Calculations on the reaction O-H* + O-SiH2(NHtBu)* → (O)2SiH2* + tBuNH2 (later ligand exchange; following O-H* + SiH2(NHtBu)2 → O-SiH2(NHtBu)* + tBuNH2; the grafted Si is bonded to one O of the surface) on amorphous SiO₂ surface with an OH density of 4.1 nm⁻² (1.45 nm² slab cell) with HSE06-D3(BJ)//r2SCAN+rVV10 (remark: r2SCAN+rVV10 missed its lab check on barriers; may be largely strain; one patch of a glass that a learned potential made; the path ends above the lowest product, and the step's own rise may be far lower) yield an energetic span of the reaction path, desorption included (largest rise from any state to a later one) of 0.92 eV.
With r2SCAN ΔSCF on r2SCAN+rVV10 geometries, we obtain for a surface F atom (bonded to Al; level with the adsorbate-free surface's top heavy atom; one of 3 alike) beside intact adsorbed ZrCl4 on AlN(0001), with three F for every four top Al atoms (coverage 1.00 per nm²) (remark: its lab check passed, but had no case like this; the slab has an unscreened polarization field; the slab's own field lowers the top's lines by roughly 0.55 eV against the substrate's; a bond of the surface opens) a binding energy Eb of the fluorine 1s level with respect to the vacuum level of the surface without adsorbates (calibrated to one measured line) of 690.16 eV.
Calculations on an O atom (neighbours Ga at 1.87 Å (which has 4 O), Zn at 1.96 Å (4 O), Zn at 2.02 Å (3 O), Zn at 2.26 Å (4 O); 2.62 Å from the defect) at an O vacancy (charge 0; the missing O was bonded to 1 Ga and 2 Zn; nearest metals Ga at 1.5 Å, Zn at 1.5 Å, Zn at 1.8 Å, Ga at 3.1 Å and Zn at 3.2 Å) in non-crystalline Ga-Zn oxide of metal composition Ga:Zn = 1:5 with LAK on r2SCAN geometries (remark: such values missed their lab check; a learned potential made the glass) yield a ¹⁷O QCC (C_Q) of 3.09 MHz and an electric field gradient asymmetry parameter of 0.20.
With HSE06, we obtain for a Si vacancy with added 2 H near the interface of Si4O5N2 on Si(001) (3.4 Å into the Si from interface 1) (remark: one site in one model; shallow levels aren't counted) a stable charge state at the Si VBM of 0.00 e and an equilibrium defect charge for the Fermi level at EC of Si of -1 e.
Calculations on [Hf(C₆H₄O₂)(H₂O)₆]²⁺ dissolved in water (dodecahedral, singlet, ligand bound by 2 phenolic O; ligand, in any protonation state: catecholate) with ωB97M-V/SMD//B3LYP-D4 with 12 explicit outer waters yield a net intrinsic atomic orbital charge of the outer-sphere water molecules of 0.59 e.
Calculations on AlH3(N(CH3)3) adsorbed on Al/Rh-terminated RhAl(110) precovered with 3.0 PF3 per nm² (1.01 nm² cell) with optB88-vdW//rev-vdW-DF2 (remark: the same calculation in rev-vdW-DF2 missed its lab check on clean surfaces; it may split as it lands) yield a ΔE_ads relative to the clean surface (positive = weaker adsorption) of 0.08 eV.
Calculations on In-site Na (NaIn) in zincblende InP [F4̄3m, #216] (charge -1, spin 1/2, about C3v symmetry, nucleus: In with 4 P at 2.55 to 2.56 Å, 6.18 Å from the atom with the most spin, mean of 3 alike) with r2SCAN on HSE06 geometries yield a spin density integrated over the atom's Voronoi cell of 0.006 electrons.
With transition-state theory on PBEsol with r2SCAN+rVV10's prefactor, we obtain for an isolated gold adatom on the (111) surface of aluminum subjected to 1.5% tensile biaxial strain (remark: not checked against measurements; only a scale, as the barrier is under 3 kT) a rate constant k_hop(100 °C) per path, easiest direction of 9.9e+10 s⁻¹, a rate constant k_hop(250 °C) per path, easiest direction of 2.1e+11 s⁻¹ and a rate constant k_hop(400 °C) per path, easiest direction of 3.3e+11 s⁻¹.
With LAK on r2SCAN geometries, we obtain for an O atom (bonded to 1 In and 2 Ga; 3.67 Å from the defect) at an O vacancy (charge +2; the missing O was bonded to 1 In and 2 Ga; nearest metals Ga at 2.2 Å, In at 2.2 Å, Ga at 2.8 Å, Zn at 3.0 Å and In at 3.1 Å) in amorphous In-Ga-Zn oxide (In:Ga:Zn = 2:3:1) (remark: such values missed their lab check; a learned potential made the glass) a ¹⁷O QCC (C_Q) of 5.23 MHz.
Calculations on a Ca–Ti defect pair (CaZr–TiZr) in baddeleyite (ZrO₂) (charge -1, spin 1/2, about C1 symmetry, nucleus: O with 1 Ti at 1.86 Å, 1 Zr at 2.14 Å and 1 Ca at 2.56 Å, 2.17 Å from the atom with the most spin) with HSE06 (remark: this charge is never the stable one) yield an a_iso(¹⁷O) of -50.8 MHz, an axial component of the ¹⁷O hyperfine tensor, (A∥ − A_iso)/2 of -62.5 MHz, a CQ(¹⁷O) of -6.00 MHz, an asymmetry parameter η of 0.54, a spin density integrated over the atom's Voronoi cell of 0.392 electrons and a spin-up minus spin-down s occupation in the atom's PAW sphere of 0.009 electrons.
With optB88-vdW//rev-vdW-DF2, we obtain for cyclo[CH₂CH₂CH₂CH₂CH₂CH]* → cyclo[CH₂CH₂CH₂CH₂CHCH]* + H* on Ir(100) (remark: not checked against measurements) a reaction energy with each species adsorbed separately of -0.50 eV.
Calculations on migration of the C atom from a deeper site toward the Al-terminated (110) surface of Al₃Ta (1.4 carbon atoms per square nanometer, reaching the best surface site from the best buried site no deeper than 2.15 Å) with BEEF-vdW on rescaled rev-vdW-DF2 geometries (remark: not checked against measurements) yield an energy barrier for the entire pathway, neglecting zero-point vibrational energy of 1.76 eV.
Calculations on an ordinary bond between two As atoms in the near-interface region of Al₂O₃ on (001)-oriented, As-terminated In₀.₅Ga₀.₅As (1.2 Å into the In0.5Ga0.5As from interface 1, the upper As-terminated (001) face of In0.5Ga0.5As against Al2O3, total charge 0, reaction: among the atoms of As-As + HCl, a step that breaks As-As and As-H and forms As-As and As-H) with HSE06 + transition-state theory with a kT/h prefactor (remark: one path at one site in one model; a more direct path may be much lower; not checked against measurements) yield a lg(kf/s⁻¹), ZPE-corrected, at 125 °C of -7.1, a lg(kf/s⁻¹), ZPE-corrected, at 400 °C of 1.3, a log10 of the ZPE-corrected reverse rate constant in s⁻¹ at 125 °C of -16.8 and a log10 of the ZPE-corrected reverse rate constant in s⁻¹ at 400 °C of -4.4.
With HSE06//r2SCAN+rVV10, we obtain for the reaction 1/2 O2(g) → O(surface) on H-capped Ge(111) (H:Ge = 1:1 in the top layer) carrying 7.2 adsorbed O per nm² (lateral cell area of 1.25 nm²) (remark: r2SCAN+rVV10 missed its lab check on metals) an integral reaction energy at this coverage, averaged from zero coverage of -2.50 eV and a ΔEr averaged over the coverage interval starting at 2.4 nm⁻² and ending at this coverage of -2.50 eV.
Calculations on cobalt interstitial in amorphous Si₄O₅N₂ (defect charge 0, ensemble average over cells) with DD-PBE0 on r2SCAN geometries (remark: not checked against measurements; a learned potential made the glass; charge or spin leaves the guest in some cells; an electronic state is unsure; a lower path may be missing) yield a diffusion barrier for 10 Å of travel starting at the global-minimum site of 2.13 eV.
With rev-vdW-DF2, we obtain for atomic sulfur adsorbed on the Si–Ti-terminated (0001) surface of Ti₅Si₃ (2.1 sulfur atoms per square nanometre, energetically most favourable site) (remark: this method missed its lab check on pure metals) an adsorption energy of S relative to H₂S(g) − H₂(g) (negative = exothermic) of -3.19 eV.
Calculations on the reaction HCl(g) → Cl* + H* (dissociative adsorption; Cl goes to the In adatom and H to the N rest atom) at an adatom and the nearest rest atom (bare In and bare N) on clean (2×2)-reconstructed InN(0001̄) with indium adatoms (1.30 nm² slab cell) with r2SCAN+rVV10 yield a change in the product's energy relative to the separated reactants on including ZPE of 0.16 eV.
Calculations on the O atom (of those within 4 Å) whose 1s level changes most at an O vacancy (charge +2) in non-crystalline Ga-Zn oxide of metal composition Ga:Zn = 5:1 with HSE06 on r2SCAN geometries (remark: such values missed their lab check; a learned potential made the glass; some sites include a lasting rearrangement of the glass) yield a ¹⁷O NMR quadrupolar coupling magnitude abs(C_Q), averaged over the 5 sites with 3 O–Ga and 1 O–Zn bonds each of 3.17 MHz.
Calculations on a Ga–vacancy defect pair (GaAl–VO) in α-Al₂O₃ [R3̄c, #167] (charge +1, spin 1/2, about C1 symmetry, nucleus: O with 3 Al at 1.83 to 1.98 Å and 1 Ga at 2.05 Å, 2.05 Å from the atom with the most spin) with PBEsol on HSE06 geometries (remark: this charge is never the stable one) yield an a_iso(¹⁷O) of -32.9 MHz, an axial component of the ¹⁷O hyperfine tensor, (A∥ − A_iso)/2 of -8.18 MHz, a CQ(¹⁷O) of 2.75 MHz and a spin density integrated over the atom's Voronoi cell of 0.051 electrons.
With GGA-PBEsol, we obtain for the band of the O-H stretch of OH bonded to two Hf (one mode per cell) at the reacting site after the step O-H* + RuCp2 → O-Ru(C5H5)* + CpH on (1̄11) facet of monoclinic HfO₂ hydroxylated to 2.3 terminal and 2.3 bridging OH sites per nm² (lateral cell size 1.3 nm²) (remark: not checked against measurements; the product may have lower forms) an infrared intensity per cell for polarization perpendicular to the surface of 2.1 km/mol.
Calculations on Ta on Si's site in beta-Si3N4 [P63/m] with HSE06 yield a minimum Ta–N interatomic distance in charge state -3 of 1.79 angstrom and a Ta displacement from the ideal lattice site, charge state -3 of 0.80 angstrom.
Calculations on the elementary step chd* → cyclo[CH₂CHCHCHCHCH]* + H* on Rh(111) with coadsorbed F at 9.9 per nm² (1.01 nm² cell, chd: 1,3-cyclohexadiene) with rev-vdW-DF2 (remark: this method missed its lab check on clean surfaces' barriers) yield a reaction barrier measured from the adsorbed reactant of 0.09 eV.
Calculations on a Cl atom (bonded to Si of the surface) of reacted TiCl4 (split into Cl3Ti (on Ge and Si) and Cl (on Si)) on bare Si₀.₅Ge₀.₅(100) in the p(2×2) buckled-dimer reconstruction (coverage 0.82 × 10¹⁴ cm⁻²) with r2SCAN ΔSCF on r2SCAN+rVV10 geometries (remark: not checked against measurements; one random arrangement of the alloy; other products may be lower) yield a Cl 2p3/2 core-level shift (CLS) from the line of Cl bound to Ti in gas-phase TiCl₄ of -2.37 eV, a Cl 2p3/2 BE shift, initial-state part (reference: Cl bonded to Ti in gas-phase TiCl₄) of -0.76 eV and a final-state relaxation contribution to the Cl 2p3/2 chemical shift from chlorine bonded to titanium in the free TiCl₄ molecule of -1.61 eV.
Calculations on O-site vacancy in 5:1 In:Ta amorphous oxide (cation atomic ratio) (site-averaged, Fermi level at the conduction band minimum (n-type limit), ½O₂ reference) with HSE06 (relaxed in HSE06) (remark: a learned potential made the glass; not checked against measurements; single trapped electrons weren't searched, and may be lower in hybrids) yield a defect formation energy, q = +2 of 2.63 eV.